{"compound": "Cu3Au3Zn", "space_group": "P63/m", "method": "r2SCAN", "DOS at EF with SOC [per eV per atom]": 0.27}
{"compound": "HfPd5Cu2", "space_group": "I4/mmm", "method": "r2SCAN", "orbital-resolved DOS at EF for Hf 5d (eV⁻¹ per Hf atom)": 0.24, "orbital-resolved DOS at EF for Pd 4d (eV⁻¹ per Pd atom)": 0.067, "orbital-resolved DOS at EF for Cu 3d (eV⁻¹ per Cu atom)": 0.070}
{"compound": "Hf4Pd15Au", "space_group": "P4/mmm", "method": "r2SCAN", "mean ε2 over 800–2500 nm (interband only, no Drude term)": 17}
{"compound": "Nb3TeI7", "space_group": "P63mc, no. 186", "method": "r²SCAN+rVV10", "electron effective mass for density of states calculations [m₀]": 1.3, "effective conduction band density of states (300 K) [per cm³]": 3.7e+19, "energy separation between the two lowest conduction bands [eV]": 0.17, "hole effective mass mp* [m₀]": 8.3, "valence-band density-of-states effective mass [m₀]": 13, "effective density of states in the valence band at room temperature [per cm³]": 1.2e+21}